| compound | symmetry | theory | nearest neighbours (Zr–Ag) [Å] | nearest neighbours (Zr–Zr) [Å] |
|---|---|---|---|---|
| Zr8Ag | I4/mmm | r²SCAN | 3.05 | 3.08 |